Simulation summary

| formula | system | method | remark | result |
|---|---|---|---|---|
| (2×1) oxygen-covered Mo(110) surface (½ ML in threefold sites) | reaction [C4H9S]* + Ru(tmm)(CO)3 → [C4H9S]Ru(tmm)(CO)2* + CO (Ru(tmm)(CO)3 = tricarbonyl(trimethylenemethane)ruthenium) at a full inhibitor layer of butanethiol (bound by BuSH → C4H9S* + ½ H2; 5.0 per nm²), less one molecule per cell,, 1.82 nm² cell, gas at 10 Pa | transition-state theory on optB88-vdW//r2SCAN+rVV10 | not checked against measurements; a higher saddle may lie on the way; an unconfirmed saddle; the reference layer relaxed to a lower form; with estimated vibrations | Arrhenius activation energy at 250 °C, relative to the adsorbed state 2.13 eV; base-10 logarithm of the unimolecular rate constant from the adsorbed state in s⁻¹ at 250 °C -8.0; log10 of the back-reaction rate constant in s⁻¹ at 250 °C 9.2; log10 of the reaction probability at 250 °C -20.6 |
| clean Cu(111) | reaction HfCp(NMe2)3 → C11H22HfN3* + H* (by C-H scission; HfCp(NMe2)3 = (cyclopentadienyl)tris(dimethylamido)hafnium) at a full inhibitor layer of thiophene (bound by thiophene → C4H3S* + ½ H2; 4.7 per nm²), less one molecule per cell,, 1.48 nm² cell, gas at 10 Pa | transition-state theory on optB88-vdW//r2SCAN+rVV10 | not checked against measurements; with estimated vibrations | Arrhenius activation energy at 250 °C, relative to the adsorbed state 0.78 eV; base-10 logarithm of the unimolecular rate constant from the adsorbed state in s⁻¹ at 250 °C 5.3; log10 of the reaction probability at 250 °C -6.1 |
| OH-terminated amorphous SiO2 (4.1 OH nm⁻²) | reaction O-H* + AlHMe2 → O-AlHMe* + CH4 (AlHMe2 = hydridodimethylaluminium) at a full inhibitor layer of (dimethylamino)trimethylsilane (bound by SiMe3(NMe2) + H* → SiC3H9* + C2H7N; 2.8 per nm²), less one molecule per cell,, 1.45 nm² cell | r2SCAN+rVV10 | not checked against measurements; one patch of a glass that a learned potential made; the slab has a lower form | apparent activation energy relative to the separated reactants -0.35 eV; transition-state energy relative to the adsorbed state 0.64 eV; shift of the transition-state energy by the inhibitor, inhibited less uninhibited surface, each at its best site 0.68 eV; energy change of reaction from isolated reactants to adsorbed products -2.66 eV; overall reaction energy, separated reactants to separated products -2.48 eV |
| amorphous RuO2 film on Ru(0001) bearing 3.8 OH/nm² (model of the native oxide on Ru) | inhibitor layer of pyridine (bound by pyridine → pyridine*), 1.57 nm² cell | optB88-vdW//r2SCAN+rVV10 | r2SCAN+rVV10 missed its lab check on layers' densities and losses; its electronic state is in doubt; one patch of a glass that a learned potential made | mean reaction energy of the molecules added between 0 and 0.6 per nm² -1.62 eV |